Calculated properties

At the transition-state theory on r²SCAN+rVV10 (no better than guessing on published processes) level, the initial uptake of MoOCl4 with no inhibitor on bare Mo(110) versus 4H-SiC(0001), with one H on each top Si atom (precursor at 10 Pa) (remark: this method missed its lab check on sticking probabilities; first steps on ideal surfaces, not a film's selectivity; the limits are for a further step that takes 1 s or no time; this approach missed its lab check on selectivity; uptake on Mo(110) may be too high) shows a lower limit of log10 of the uptake rate on Mo(110) over that on H-terminated SiC (550 °C) of 12.6 and a upper limit of log10 of the uptake rate on Mo(110) over that on H-terminated SiC (550 °C) of 15.5.